Simulation summary

A sheet of Nb2MoWSe8 was studied in GFN1-xTB (tight binding) (remark: doubtful: the cells may differ in a second way, such as a distortion that only some of them made, so their differences needn't come from the stated change), where its mixing enthalpy ΔH_mix with respect to NbWSe4 and NbMoSe4 in the same 2D structure equals -1.517 meV atom⁻¹.